{"formula": "adlayer of iPr-amd on Al/Co-terminated CoAl(110)", "case": "1.6 nm² cell, iPr-amd: N,N'-diisopropylacetamidinate", "xc": "r2SCAN+rVV10//rev-vdW-DF2", "remark": "not checked against measurements; the program warned about an electronic state; the slab's lower magnetic state isn't used", "adlayer energy of formation normalized per adsorbate, 0.6 adsorbates per nm², reference gases CH4, NH3 and H2 [eV]": 5.83}
{"formula": "gaseous Bi(NH2)2", "case": "name: diamidobismuth", "xc": "ωB97M-V//ωB97X-D3(BJ)", "Bi 6p contribution to the orbital occupied by the extra electron at the optimized anion geometry [%]": 97, "RMS orbital radius of the additional electron in the relaxed negative ion [Å]": 2.0}
{"formula": "the gas-phase dissociative ionization e⁻ + Ru(Me-amd)2(CO)2 → Ru(Me-amd)(CO)2⁺ + Me-amd + 2 e⁻", "case": "Me-amd: N,N'-dimethylacetamidinato", "xc": "r2SCAN-D4//ωB97X-D3(BJ)", "remark": "not checked against measurements; a ground state's spin is unsure", "minimum energy thermochemically required for the reaction at 0 K [eV]": 10.06}
{"formula": "NbNiP", "sg": "Pnma, no. 62", "case": "relaxed using the r2SCAN functional, b the shortest axis and c the longest", "xc": "r2SCAN", "G/A (ballistic) across (111) [×10¹⁵ S/m²]": 0.180}
{"formula": "O2 as a molecular interstitial in an amorphous oxide with cation composition In:Zn = 2:1", "case": "at a site beside a void where it rests at charge 0 as a triplet O2 molecule, with O bonded to Zn at 2.20 Å, and O bonded to Zn at 2.22 Å", "xc": "r2SCAN", "remark": "a learned potential made the glass; not checked against measurements, and a related check on crystals missed; one site in one model; includes a lasting rearrangement of the glass", "trap depth Ec − Et (-/0) [eV]": 0.51, "trap depth Ec − Et (2-/-) [eV]": 0.43}
{"formula": "a-Si3N4 surface bearing 4.3 NH2 groups and 4.3 NH groups per nm²", "case": "reaction [C2F3O2]* + Ru(EtCp)2 → EtCp* + [C2F3O2]Ru(EtCp) (Ru(EtCp)2 = bis(ethylcyclopentadienyl)ruthenium) at a full inhibitor layer of CF3COOH (bound by CF3COOH + NH2* → C2O2F3* + NH3; 3.4 per nm²), less one molecule per cell,, surface cell area 1.16 nm², p = 10 Pa", "xc": "transition-state theory on optB88-vdW//r2SCAN+rVV10", "remark": "not checked against measurements; from a constrained structure, not a true saddle; its edge-sharing tetrahedra may be unusually reactive; one patch of a glass that a learned potential made; the final products' energy is unknown; the slab has a lower form; with estimated vibrations", "log10 of the site-normalised net rate (s⁻¹) at 150 °C, parallel reactions not considered": -46.3, "log10 of the site-normalised net rate (s⁻¹) at 250 °C, parallel reactions not considered": -37.7, "log10 of the site-normalised net rate (s⁻¹) at 350 °C, parallel reactions not considered": -31.9}
{"formula": "fluorine-covered α-cristobalite SiO2(101) at 4.9 F atoms/nm²", "case": "etch step (*O)3SiF + Cl(g) → (*O)2SiClF + *O• (Cl• breaking the Si-O back bond, from the Si side), A_cell = 1.63 nm²", "xc": "HSE06-D3(BJ)//r2SCAN+rVV10", "calculated band gap of the thin slab before the reaction step, including surface states [eV]": 8.23, "vacuum-aligned HOMO level of the starting slab [eV]": -10.3, "vacuum-referenced lowest unoccupied eigenvalue of the slab prior to the step [eV]": -2.07, "calculated transition-state bandgap of the thin slab with surface states [eV]": 1.72, "calculated electronic band gap of the product-adsorbed thin slab, with surface states included [eV]": 3.16}
{"formula": "conversion of CH3C(O)OOH and SiH2(OH)(GeH3) to CH3COOH and SiH2(OH)(OGeH3) in an aqueous medium", "case": "undissociated species, c = 1 mol/L, pure H2O as implicit solvent only", "xc": "DLPNO-CCSD(T)/CBS//B3LYP-D4 plus ωB97M-V/SMD solvation", "remark": "checked against only a few measurements", "G(products) − G(reactants) at 25 °C [kJ/mol]": -468.9}
{"formula": "cyclo-[CH(SiH3)CHCHCHCH] on Si-terminated NiSi2(111)", "xc": "rev-vdW-DF2", "ΔZPVE on adsorption [eV]": 0.02, "sum of net atomic Bader charges over the adsorbate [e]": -0.95, "Δφ on adsorption at 1.15 nm² per adsorbate [eV]": -0.32, "highest unscaled harmonic adsorbate frequency ω_max [1/cm]": 3101}
{"formula": "gaseous GeCl2(NH2)2", "xc": "PBE0-D3(BJ)", "distance from the central Ge to the ligand Cl atom [Å]": 2.148, "distance from the central Ge to the ligand N atom [Å]": 1.799, "intrinsic atomic orbital (IAO) charge of the central Ge atom [e]": 1.23, "central-atom Ge charge from Bader charge analysis [e]": 2.10}
{"formula": "zinc-blende BAs", "case": "Zn replacing B, q = -1, defect density 1×10²⁰ cm⁻³, without phonon-carrier scattering", "xc": "HSE06 (partly with r2SCAN force constants) + T-matrix and Boltzmann transport", "remark": "the same calculation in r2SCAN missed its lab check on dopants that give free carriers", "κL (300 K, defect mass perturbation only) [W/mK]": 284, "κL (300 K, defect IFC perturbation only) [W/mK]": 212}
{"formula": "GaF3(01-12), fivefold site", "case": "reaction Ga* + 3 F* + 3 Al(CH3)3(g) → Ga vacancy + Ga(CH3)3(g) + 3 AlF(CH3)2(g) at a top Ga atom (originally bonded to 5 F), 2.01 nm² slab cell", "xc": "HSE06-D3(BJ)//r2SCAN+rVV10", "remark": "r2SCAN+rVV10 missed its lab check on which materials etch", "total reaction energy per atom removed [eV]": 0.81}
{"formula": "amorphous form of InGaZnO4", "case": "O atom (bonded to 1 In and 2 Ga; 3.31 Å from the defect) at an O vacancy (charge 0; the missing O was bonded to 2 Ga and 1 Zn; nearest metals Ga at 2.3 Å, Zn at 2.7 Å, Ga at 3.1 Å, Ga at 3.2 Å and Zn at 3.5 Å)", "xc": "r2SCAN", "remark": "not checked against measurements; a learned potential made the glass; includes a lasting rearrangement of the glass; with the core hole its sign may differ", "initial-state O 1s core-level binding energy shift relative to the O average in the defect-free film [eV]": -0.35, "O 1s binding energy shift in the initial-state approximation, relative to the same atom without the defect [eV]": -0.23}
{"formula": "a-InGaZnO (In:Ga:Zn = 1:4:1)", "case": "O atom (bonded to 3 Ga; 3.98 Å from the defect) at an O vacancy (charge 0; the missing O was bonded to 1 In and 1 Ga; nearest metals Ga at 1.6 Å, In at 1.7 Å, Ga at 2.8 Å, Zn at 3.0 Å and Ga at 3.7 Å)", "xc": "HSE06 on r2SCAN geometries", "remark": "such values missed their lab check; a learned potential made the glass", "electric quadrupole coupling constant C_Q of the O-17 nucleus [MHz]": 5.49}
{"formula": "non-crystalline Al2O3 with 7.2 F atoms per square nanometre", "case": "reaction AlCl2* + F* → Al vacancy + AlFCl2(g) at a top Al atom (originally bonded to 2 O and 2 F), 1.11 nm² slab cell", "xc": "r2SCAN+rVV10", "remark": "not checked against measurements; a state may be metastable; one patch of a glass that a learned potential made; the surface is metastable, as it has a lower form", "desorption energy (E_des) of the etch product [eV]": 3.12}
{"formula": "the gas-phase ion-pair formation e⁻ + InH3(OMe2) → InH3⁻ + Me2O⁺ + e⁻", "xc": "ωB97M-V//ωB97X-D3(BJ)", "remark": "not checked against measurements", "minimum energy thermochemically required for the reaction at 0 K [eV]": 9.80}